First-principles data

M'-type YTaO4 by r2SCAN => mean atoms-in-molecules (AIM) basin volume for Y 11.9 Å3, mean atoms-in-molecules (AIM) basin volume for Ta 9.4 Å3, mean atoms-in-molecules (AIM) basin volume for O 13.1 Å3
La4CoN in C2/m by r2SCAN+rVV10 => mean atoms-in-molecules (AIM) basin volume for La 32.0 Å3, mean atoms-in-molecules (AIM) basin volume for Co 25.0 Å3, mean atoms-in-molecules (AIM) basin volume for N 15.6 Å3
Ba3Ho4O9 in R32 by r2SCAN => mean atoms-in-molecules (AIM) basin volume for Ba 25.3 Å3, mean atoms-in-molecules (AIM) basin volume for Ho 13.4 Å3, mean atoms-in-molecules (AIM) basin volume for O 15.4 Å3
CaGeP in P4/nmm by r2SCAN => mean atoms-in-molecules (AIM) basin volume for Ca 13.6 Å3, mean atoms-in-molecules (AIM) basin volume for Ge 23.4 Å3, mean atoms-in-molecules (AIM) basin volume for P 31.5 Å3
MgThNpO6 in P-31c by r2SCAN+U => mean atoms-in-molecules (AIM) basin volume for Mg 4.7 Å3, mean atoms-in-molecules (AIM) basin volume for Th 18.5 Å3, mean atoms-in-molecules (AIM) basin volume for Np 13.8 Å3, mean atoms-in-molecules (AIM) basin volume for O 14.9 Å3
ZnRhTeO6 in P-31c by r2SCAN => mean atoms-in-molecules (AIM) basin volume for Zn 9.2 Å3, mean atoms-in-molecules (AIM) basin volume for Rh 10.8 Å3, mean atoms-in-molecules (AIM) basin volume for Te 8.8 Å3, mean atoms-in-molecules (AIM) basin volume for O 11.9 Å3
Ba3LaTa2O9 in P-3m1 by r2SCAN => mean atoms-in-molecules (AIM) basin volume for Ba 23.5 Å3, mean atoms-in-molecules (AIM) basin volume for La 17.6 Å3, mean atoms-in-molecules (AIM) basin volume for Ta 9.5 Å3, mean atoms-in-molecules (AIM) basin volume for O 14.0 Å3
Y8PtAg2 in C2/m by r2SCAN => mean atoms-in-molecules (AIM) basin volume for Y 22.0 Å3, mean atoms-in-molecules (AIM) basin volume for Pt 45.0 Å3, mean atoms-in-molecules (AIM) basin volume for Ag 40.9 Å3